Simulation summary

transition-state theory on optB88-vdW//r2SCAN+rVV10 predicts that the reaction C4H9S* → C4H8 + SH* at a full inhibitor layer of butanethiol (bound by BuSH + OH* → C4H9S* + H2O; 5.6 per nm²) on Cu$_{2}$O(100) surface bearing 5.6 bridging OH groups per nm², representing the native oxide of copper (slab cell with a surface area of 1.43 nm²) (remark: r2SCAN+rVV10 missed its lab check on layers' densities and losses) has a common logarithm of the net per-site reaction rate in s⁻¹ at 150 °C, competition from other reactions ignored of -15.3, a common logarithm of the net per-site reaction rate in s⁻¹ at 250 °C, competition from other reactions ignored of -9.9, a common logarithm of the net per-site reaction rate in s⁻¹ at 350 °C, competition from other reactions ignored of -6.2 and a common logarithm of the net per-site reaction rate in s⁻¹ at 450 °C, competition from other reactions ignored of -3.5. LAK on r2SCAN geometries predicts that an O vacancy (charge +1; the missing O was bonded to 1 In, 1 Ga and 2 Zn; nearest metals In at 1.9 Å, Zn at 2.3 Å, Zn at 2.4 Å, Ga at 2.7 Å and Zn at 3.6 Å) in low-density non-crystalline InGaZnO$_{4}$ (mass density 5.24 g/cm³) (remark: not checked against measurements; a learned potential made the glass; this form is never the stable one in HSE06) has an rms EPR linewidth ΔB$_{rms}$ (whole pattern, In, Ga and H hyperfine structure) of 586.4 mT, an rms width of the whole ESR spectrum from In, Ga and H hyperfine coupling with the dominant nucleus omitted of 17.0 mT and a normalized participation ratio of the spin density (~170-atom cell) of 0.031. r2SCAN gives the P-H pair (P$_\text{S}$–H$_\text{i}$) in 2H-MoS$_{2}$ (P6$_{3}$/mmc) (2H polytype, experimental lattice constants, charge state 0) a Bader charge of one Mo atom 2.8 Å from the defect center of 1.17 e, an avg. Bader charge (2 Mo sites, 2.9 Å from defect center) of 1.17 e, an avg. Bader charge (3 S sites, 3.1 Å from defect center) of -0.64 e, an avg. Bader charge (6 S sites, 3.2 Å from defect center) of -0.63 e, a Bader charge of one S atom 3.7 Å from the defect center of -0.63 e and a Bader charge of one Mo atom 4.1 Å from the defect center of 1.24 e. B2GP-PLYP-D3(BJ)//ωB97X-D3(BJ) gives the gas-phase dissociative ionization e⁻ + HfCl3(OSiMe3) → HfCl3⁺ + OSiMe3 + 2 e⁻ (remark: not checked against measurements) an E$_{th}$ (thermochemical, 0 K) of 14.11 eV.